C (Fd-3m), Mg on C's site next to Sn on C's site, charge -1, spin 1/2, about C1 symmetry, nucleus: C with 4 C at 1.45 to 1.55 Å, 4.37 Å from the atom with the most spin
functional: DD-PBE0 on HSE06 geometries
A_iso(¹³C): 19.4 MHz
axial component b of the carbon-13 hyperfine tensor (A∥ = a + 2b): 1.37 MHz
Voronoi spin population of the atom: 0.015 electrons